Computed values

BEEF-vdW gives cubic Ir$_{3}$Ti [Pm$\bar{3}$m] (at the lattice parameters of TiNi$_{3}$) (remark: without LO-TO splitting) a highest Γ-point phonon frequency of 342 cm⁻¹.
HISS gives rhombohedral Cd$_{2}$YAsO$_{6}$ [R3] a Debye temperature derived from elastic moduli of 511.6 K.
PET-OMat-S (machine-learned potential) predicts that orthorhombic ScGe$_{2}$ (scandium digermanide) [Cmcm] (+1% (001) biaxial strain) has an energy relative to the unstrained structure of 1.535 meV atom⁻¹ and an average in-plane stress (σ$_{xx}$ + σ$_{yy}$)/2 (tensile > 0) of 1.346 GPa.
HSE06 gives orthorhombic NaK$_{2}$I$_{2}$Br [Immm] an E$_{form}$ of -1.68 eV atom⁻¹.